First-principles data

When the V_N–O complex in tungsten mononitride (WN) [Pm$\bar{3}$m] is calculated with DFT-r2SCAN (remark: not checked against measurements; the lowest interstitial has a host atom off its site, which may take a high barrier to reach; in the undisturbed crystal it would dissolve less, bind to vacancies much more strongly and perhaps move faster), the log10 of the vacancy-to-host-atom ratio at which half of the oxygen is trapped at 100 °C is -41.6, the log10 of the vacancy-to-host-atom ratio at which half of the oxygen is trapped at 400 °C is -22.9 and the log10 of the vacancy-to-host-atom ratio at which half of the oxygen is trapped at 800 °C is -14.3.
We ran RPBE on rescaled r2SCAN geometries on O trapped at a vacancy of Ti in RuTi [Pm-3m] (remark: not checked against measurements) and found that its log10 of the vacancy-to-host-atom ratio at which half of the oxygen is trapped at 100 °C is -16.9, its log10 of the vacancy-to-host-atom ratio at which half of the oxygen is trapped at 400 °C is -9.8 and its log10 of the vacancy-to-host-atom ratio at which half of the oxygen is trapped at 800 °C is -6.5.